DFT results

ceria (CeO2) in Fm-3m, +4.5% shear strain between [001] and [110] / r2SCAN / E_strain: 4.693 meV/atom / shearing stress (τ): 2.493 GPa